When a (110)-oriented FeTi2 surface (I4/mmm, tetragonal) (t_film = 6.3 Å) is calculated with EAM (force field), the surface energy is 1.62 J/m2.

When a (100)-oriented PdLaGeN surface (P4/nmm, tetragonal) (t_film = 7.9 Å) is calculated with r2SCAN+SOC, the surface energy is 1.08 J/m2.

When a (010)-oriented PdHfSb surface (Pnma, orthorhombic) (t_film = 6.5 Å) is calculated with PET-MAD-S 1.6 (machine-learned potential), the surface energy is 1.18 J/m2.

When a (110)-oriented AlAu2 surface (Fm-3m, cubic) (t_film = 12.7 Å) is calculated with PET-OMAD-S (machine-learned potential), the surface energy is 0.93 J/m2.